Computed values

calcium ferrite-type CaAl2O4 [Pnma]
functional: r²SCAN
energy of formation: -3.31 eV per atom
experiment: CaAl2O4 (P21/c): formation enthalpy = -2326.3 kJ/mol (298.15 K)

Cr18Si5O33(CH3)5(BO3) [P3]
functional: r2SCAN+U+rVV10
energy of formation: -1.90 eV per atom

Pr8CoV3O16(AsO4)4 [I-4]
functional: r²SCAN
energy of formation: -2.73 eV per atom

LiCuZnGeS4 [I-4]
functional: HSE06
energy of formation: -0.80 eV per atom

CdSc2S4 [Fd-3m]
functional: r²SCAN
energy of formation: -1.82 eV per atom

La2Co [I4/mcm]
functional: r²SCAN
energy of formation: 0.06 eV per atom

InSbTe3 [P321]
functional: r2SCAN+rVV10
energy of formation: -0.24 eV per atom

Sm9Fe8Ge12O48 [P1]
functional: r2SCAN+U
energy of formation: -2.46 eV per atom

Ti4C3Sb [P63/mmc]
functional: r²SCAN
energy of formation: -0.88 eV per atom

Mg11InSe4S8 [P1]
functional: r2SCANh
energy of formation: -1.50 eV per atom

IrPd12Pt12Cu7 [Pm-3m]
functional: r²SCAN
energy of formation: -0.07 eV per atom

TaZnGa2 [I-4m2]
functional: r²SCAN
energy of formation: -0.17 eV per atom